Simulation summary

Within r2SCAN+SOC, Ta3B2 [P4/mbm] is found to have a mean atomic volume of 12.6 Å3/atom. rhombohedral Al2BaO6Zr [#155] was studied in r²SCAN, where its average electron effective mass equals 1.59 mₑ. rhombohedral Cd2Mg5S4Se3 [#160] was studied in PET-OMat-S (machine-learned potential), where its enthalpy of formation equals -1.14 eV atom⁻¹. Within r2SCAN-L, monoclinic HfPd2Se6 [#12] (remark: doubtful: the gap is so narrow that the bands may be crossed or inverted) is found to have a calculated minimum direct energy gap of 0.633 eV. monoclinic B3InNP3 [#6] was studied in DFT-LDA, where its N(E) within ~0.2 eV of E_F equals 0.210 states/eV per atom. Within GGA-PBEsol, rhombohedral BiLuMg2O6 [#146] is found to have a Hill-averaged shear modulus G_H of 73.72 GPa, a Young's modulus E in the Hill approximation of 187.1 GPa, a single-crystal elastic constant C11 of 247.2 GPa, a single-crystal elastic constant C12 of 105.2 GPa and a single-crystal elastic constant C13 of 80.64 GPa. CoZn6Pd [P4/mmm] was studied in r²SCAN, where its calculated band-gap energy equals 0.00 eV. Within r²SCAN, hexagonal C2GaPbSc4 [#187] is found to have a density of 5.546 g/cm^3, a mean nearest-neighbour distance of 2.495 Å, an a of 3.359 Å, a unit-cell parameter c of 14.73 Å and a ⟨d_NN⟩ (Pb site, 12-fold coordination) of 3.302 Å. orthorhombic NiPtSi2 [#31] was studied in optB86b-vdW, where its N(E) within ~0.2 eV of E_F equals 0.264 states/eV per atom. tetragonal O4SiTi [#88] (ε_[110] = +4.5%, uniaxial) was studied in r²SCAN (remark: doubtful), where its average electron effective mass equals 3.81 mₑ. trigonal Ba3Ir2O9Sr [#164] was studied in r²SCAN, where its N(E) within ~0.4 eV of E_F equals 0.268 states/eV per atom, its near-E_F spin polarization equals -79.45 % and its largest on-site spin moment equals 1.156 μB. Within r²SCAN, Co2SSe [I-42d] is found to have a N(E) within ~0.2 eV of E_F of 1.054 states/eV per atom. Within HSE06+D3, monoclinic C6H2F4O2 [#14] (at a pressure of 1.5 GPa) is found to have a mean atomic volume of 9.8 Å3/atom. trigonal FIrTe [#156] was studied in DD-PBE0, where its calculated band-gap energy equals 1.29 eV. Within GGA-PBEsol, Ga4TeSe5 [C2] is found to have a mean atomic volume of 22.3 Å3/atom. orthorhombic Bi2InSe4 [#55] was studied in AM05, where its N(E) within ~0.4 eV of E_F equals 0.295 states/eV per atom. trigonal Ba2O3Zn [#164] was studied in DFT-LDA (remark: doubtful: the cell is unstable against strain in DFT), where its single-crystal elastic constant C11 equals 77.73 GPa, its single-crystal elastic constant C12 equals 143.4 GPa, its single-crystal elastic constant C13 equals 76.91 GPa, its single-crystal elastic constant C33 equals 173.2 GPa and its single-crystal elastic constant C44 equals 43.83 GPa. Within PBEsol+D3, BaAl4 [I4/mmm] (+0.75% biaxial strain in the (001) plane) is found to have a mean atomic volume of 22.8 Å3/atom. Within OFR2, trigonal F6LiNaTi [#149] (remark: doubtful) is found to have a directionally averaged hole effective mass (harmonic mean) of 2.375 mₑ. Ti2SiCrC4 [P3m1] was studied in r²SCAN, where its transverse elastic wave velocity in the polycrystal equals 4.288 km s⁻¹ and its Θ_D (elastic) equals 627.3 K. Within HSE, triclinic Sn2Te3 [#1] (ε_biax = +0.5% in the (001) plane) is found to have an a of 6.538 Å, a b of 6.627 Å, a unit-cell parameter c of 9.426 Å, a density of 6.076 g/cm^3, a mean nearest-neighbour distance of 2.875 Å and a d_min(Sn–first shell) of 2.921 Å. cubic NiOSr3 [#221] was studied in PET-OMat-S (machine-learned potential) (remark: without LO-TO splitting), where its maximum zone-center phonon frequency (no LO-TO splitting) equals 243 cm-1. Within GGA-PBEsol, rhombohedral LiS2Tm [#166] is found to have an enthalpy of formation of -1.72 eV atom⁻¹. tetragonal AgPt6Zr [#123] (ε_biax = -2.4% in the (001) plane) was studied in EAM (force field), where its mean atomic volume equals 16.0 Å3/atom. rhombohedral AsO3Sc [#160] was studied in GGA-PBEsol, where its single-crystal elastic constant C13 equals 54.71 GPa, its single-crystal elastic constant C33 equals 93.70 GPa, its single-crystal elastic constant C44 equals 22.25 GPa, its polycrystalline Poisson's ratio ν (Hill average) equals 0.347, its polycrystalline longitudinal sound velocity equals 5.821 km s⁻¹ and its transverse elastic wave velocity in the polycrystal equals 2.820 km s⁻¹. TiVN2 [R-3m] (-1.5% biaxial strain in the (0001) plane) was studied in GGA-PBEsol, where its N(E) within ~0.2 eV of E_F equals 0.575 states/eV per atom, its elastic strain energy equals 7.325 meV atom⁻¹ and its direction-averaged in-plane stress σ_ip (positive for tension) equals -8.664 GPa. orthorhombic STe2Zn3 [#44] was studied in r²SCAN, where its mean atomic volume equals 25.3 Å3/atom. Within PET-OMAD-S (machine-learned potential), cubic AlCr4Mo [#216] (ε_[110] = +1.5%, uniaxial) is found to have an elastic strain energy of 1.884 meV atom⁻¹ and an applied uniaxial stress (σ > 0 for tension) of 3.294 GPa. trigonal AgAl6RhW4 [#164] was studied in HSE, where its N(E) within ~0.4 eV of E_F equals 0.259 states/eV per atom. triclinic C10H3Br2Cl2IN2 [#1] (at a pressure of 1 GPa) was studied in PBEsol+D3(BJ) (remark: doubtful), where its directionally averaged hole effective mass (harmonic mean) equals 8.103 mₑ. Within PET-OMat-S (machine-learned potential), tetragonal AlFe2Ge [#139] is found to have a transverse elastic wave velocity in the polycrystal of 3.531 km s⁻¹ and a Θ_D (elastic) of 514.7 K. tetragonal Co8Hf [#139] ((001)-layered antiferromagnetic order) was studied in GGA-PBEsol, where its a equals 7.515 Å, its unit-cell parameter c equals 3.485 Å, its density equals 10.97 g/cm^3 and its mean nearest-neighbour distance equals 2.371 Å.